Simulation summary

| compound | symmetry | case | method | remark | result |
|---|---|---|---|---|---|
| monoclinic Cd7SSe3Te3 | Cm | - | r2SCAN | - | density of states within about 0.4 eV of the Fermi level 0.260 states/eV per atom |
| tetragonal NiRu4Si10 | I4/m | on the lattice of Co4NiSi10 | LDA (VWN) | - | density of states within about 0.4 eV of the Fermi level 0.204 states/eV per atom |
| Mn2Ti Laves phase | - | +2.4% biaxial strain in the (0001) plane | LDA (VWN) | - | density of states within about 0.4 eV of the Fermi level 1.411 states/eV per atom; largest spin moment on one atom 0.000 μB |
| RuNiAl2 | Pmmm | P4/mmm order with 33% unlike pairs | PW91 | - | density of states within about 0.4 eV of the Fermi level 0.387 states/eV per atom; energy relative to the Cmmm order 23.62 meV/atom |
| cubic Ga4Fe | Im-3m | - | PBEsol | doubtful | density of states within about 0.4 eV of the Fermi level 0.751 states/eV per atom; shear modulus (Hill average) 57.08 GPa; Young's modulus (Hill average) 145.7 GPa; elastic constant C11 180.8 GPa; elastic constant C12 72.28 GPa; elastic constant C44 59.05 GPa |
| trigonal As2AlB3N6 | P3m1 | at 4 GPa | r2SCAN+D3(BJ) | - | density of states within about 0.4 eV of the Fermi level 0.179 states/eV per atom |
| rhombohedral Hf2CN | R-3m | - | LDA | - | density of states within about 0.4 eV of the Fermi level 0.222 states/eV per atom |
| orthorhombic VSi | Amm2 | - | PBE | - | density of states within about 0.4 eV of the Fermi level 0.639 states/eV per atom; energy relative to the Cmmm structure -33.59 meV/atom |
| trigonal TaSiC2 | P3m1 | - | LDA | - | density of states within about 0.4 eV of the Fermi level 0.345 states/eV per atom |
| TaNb2W3 | P1 | - | LDA | - | density of states within about 0.4 eV of the Fermi level 0.694 states/eV per atom |
| hexagonal Zn2Ti | P6_3/mmc | -1% uniaxial strain along [11-20] | TPSS | - | density of states within about 0.4 eV of the Fermi level 0.658 states/eV per atom; spin polarisation near the Fermi level -13.26 %; largest spin moment on one atom 0.955 μB |
| cubic Ti2MgO4 | Fd-3m | - | PBEsol | - | density of states within about 0.4 eV of the Fermi level 0.563 states/eV per atom; spin polarisation near the Fermi level 6.23 %; shear modulus (Hill average) 57.16 GPa; Young's modulus (Hill average) 155.4 GPa; elastic constant C11 241.3 GPa; elastic constant C12 155.5 GPa |
| monoclinic W3Ti3C5 | Cm | +1.6% biaxial strain in the (001) plane | PBEsol | - | density of states within about 0.4 eV of the Fermi level 0.368 states/eV per atom; energy relative to the unstrained cell 8.766 meV/atom; mean in-plane stress, positive in tension 7.911 GPa |
| rhombohedral Ir3La | R-3m | at 4 GPa | PBEsol | - | density of states within about 0.4 eV of the Fermi level 0.880 states/eV per atom |
| trigonal CoRh7Ru6 | P3m1 | - | optB88-vdW | - | density of states within about 0.4 eV of the Fermi level 1.227 states/eV per atom; spin polarisation near the Fermi level -0.84 %; largest spin moment on one atom 1.401 μB |
| monoclinic NbHf5N6 | C2/m | +2% uniaxial strain along [100], other dimensions held | PBEsol | - | density of states within about 0.4 eV of the Fermi level 0.316 states/eV per atom; energy relative to the unstrained cell 7.195 meV/atom; uniaxial stress, positive in tension 10.28 GPa |
| VMo3Ge4Si4 | Imm2 | +2.4% biaxial strain in the (001) plane | PBEsol | - | density of states within about 0.4 eV of the Fermi level 0.311 states/eV per atom |
| monoclinic NiSc3Si3 | C2/m | - | PBEsol | - | density of states within about 0.4 eV of the Fermi level 0.575 states/eV per atom |
| monoclinic Ge8Si7C | Cm | at 6 GPa | PBEsol | - | density of states within about 0.4 eV of the Fermi level 0.083 states/eV per atom |
| trigonal Pt3VSSe7 | P3m1 | - | r2SCAN+D3(BJ)-ATM | - | density of states within about 0.4 eV of the Fermi level 0.337 states/eV per atom; spin polarisation near the Fermi level 59.68 %; largest spin moment on one atom 1.610 μB |
| trigonal Ta2Mo2S7Se | P3m1 | on the lattice of Mo2V2S7Se | r2SCAN+rVV10 | doubtful | density of states within about 0.4 eV of the Fermi level 0.326 states/eV per atom |
| orthorhombic MoW2NbS8 | Pmm2 | - | PBE | - | density of states within about 0.4 eV of the Fermi level 0.229 states/eV per atom |
| trigonal Zr2Se3Te | P-3m1 | - | LDA | - | density of states within about 0.4 eV of the Fermi level 0.238 states/eV per atom |
| monoclinic Hf5N5O2 | C2/m | -1.5% uniaxial strain along [010], other dimensions held | SCAN | - | density of states within about 0.4 eV of the Fermi level 0.093 states/eV per atom |